Computed values

1. zinc blende AlN with Sc on 25% of the cation sites, stress-free, one quasi-random Al36Sc12N48 cell: LDA (remark: not checked against measurements) relative energy (wurtzite phase = 0) 66.9 meV per formula unit